Simulation summary

1. Cd1 Cu2 S4 Si1 in Pmn2₁, orthorhombic: HSE06 with independent particles, at long wavelengths static-limit birefringence Δn(0) at the HSE06 independent-particle level 0.041, static refractive index (HSE06, independent-particle approximation) 2.40
2. Cu3 La1 S3 in R3̄, rhombohedral: HSE06 with independent particles, at long wavelengths static-limit birefringence Δn(0) at the HSE06 independent-particle level 0.130, static refractive index (HSE06, independent-particle approximation) 2.69
3. Ga4 O7 Sr1 in C2/c, monoclinic: HSE06 with independent particles, at long wavelengths static-limit birefringence Δn(0) at the HSE06 independent-particle level 0.023, static refractive index (HSE06, independent-particle approximation) 1.69
4. sphalerite zinc telluride: HSE06 with independent particles, at long wavelengths static-limit birefringence Δn(0) at the HSE06 independent-particle level 0.000, static refractive index (HSE06, independent-particle approximation) 2.64; vs measured: refractive index = 2.72 (zincblende, at 2870 nm)
5. Ag2 Si1 Te4 Zn1 in I4̄, tetragonal: HSE06 with independent particles, at long wavelengths static-limit birefringence Δn(0) at the HSE06 independent-particle level 0.019, static refractive index (HSE06, independent-particle approximation) 2.82
6. Nb1 Se4 Tl3 in I4̄3m, cubic: HSE06 with independent particles, at long wavelengths static-limit birefringence Δn(0) at the HSE06 independent-particle level 0.000, static refractive index (HSE06, independent-particle approximation) 2.80
7. La3YO6 in Ia-3: HSE06 with independent particles, at long wavelengths static-limit birefringence Δn(0) at the HSE06 independent-particle level 0.000, static refractive index (HSE06, independent-particle approximation) 1.90
8. gadolinium tantalate in P2/c, monoclinic: HSE06 with independent particles, at long wavelengths static-limit birefringence Δn(0) at the HSE06 independent-particle level 0.100, static refractive index (HSE06, independent-particle approximation) 2.02